- cubic BaTiO3 (Pm-3m), +1.5% uniaxial strain along [110], other dimensions held: DFT-r2SCAN directional harmonic mean hole mass ⟨1/mh*⟩⁻¹ 1.132 m_0
- Mo4SeTe7 (P3m1, #156), uniaxial [1-100] strain of -0.5%: rev-vdW-DF2 directional harmonic mean hole mass ⟨1/mh*⟩⁻¹ 1.527 m_0, energy relative to the unstrained structure 0.265 meV per atom, uniaxial normal stress (compression negative) -0.617 GPa
- carbon dioxide (P6_222, #180), under an applied pressure of 6 GPa: mBJ (remark: doubtful) directional harmonic mean hole mass ⟨1/mh*⟩⁻¹ 2.063 m_0
- ScIn2GaO6 (R3, #146), uniaxial [1-100] strain of +1%: DFT-PBEsol (remark: doubtful) directional harmonic mean hole mass ⟨1/mh*⟩⁻¹ 1.960 m_0
- Cd6Se5Te (R3, #146), +3% axial strain along [0001] at fixed cross-section: r2SCAN+D3(BJ) directional harmonic mean hole mass ⟨1/mh*⟩⁻¹ 0.260 m_0
- Cs3LiGe4 (Pnma, #62): DFT-PBEsol directional harmonic mean hole mass ⟨1/mh*⟩⁻¹ 0.785 m_0
- K3NaCr2O8 (P-3m1), +3% uniaxial strain along [0001], other dimensions held: DFT-r2SCAN (remark: doubtful) directional harmonic mean hole mass ⟨1/mh*⟩⁻¹ 3.867 m_0
- GeSi3O8 (Pmmm, #47), biaxially strained by +0.8% in the (001) plane: vdW-DF-cx directional harmonic mean hole mass ⟨1/mh*⟩⁻¹ 1.248 m_0, energy relative to the unstrained structure 2.525 meV per atom, mean biaxial stress (tension positive) 5.961 GPa
- AgLi3H8N4 (I-4, #82): vdW-DF-C09 (remark: doubtful) directional harmonic mean hole mass ⟨1/mh*⟩⁻¹ 2.529 m_0
- In2Al2P3As (Pm, #6): DFT-PBEsol directional harmonic mean hole mass ⟨1/mh*⟩⁻¹ 0.208 m_0, polycrystalline shear modulus in the Voigt-Reuss-Hill approximation 36.23 GPa, Young's modulus E in the Hill approximation 93.10 GPa, ν_VRH 0.285, hardness (Vickers, empirical estimate) 5.470 GPa
- CaMg3H8 (Immm, #71): DFT-PBEsol directional harmonic mean hole mass ⟨1/mh*⟩⁻¹ 0.808 m_0
- GeSiO4 (P-421m): DFT-PBE directional harmonic mean hole mass ⟨1/mh*⟩⁻¹ 1.382 m_0
- LaScS3 (P3m1, #156): DFT-PBE directional harmonic mean hole mass ⟨1/mh*⟩⁻¹ 0.482 m_0
- Na3LiZn2S4 (Imm2), at 5 GPa: DFT-PBEsol (remark: doubtful) directional harmonic mean hole mass ⟨1/mh*⟩⁻¹ 0.509 m_0
- barium hexafluorotitanate (P2/m, #10): DFT-r2SCAN (remark: doubtful) directional harmonic mean hole mass ⟨1/mh*⟩⁻¹ 0.823 m_0
- zinc metasilicate (Pnma, #62): DFT-r2SCAN directional harmonic mean hole mass ⟨1/mh*⟩⁻¹ 2.086 m_0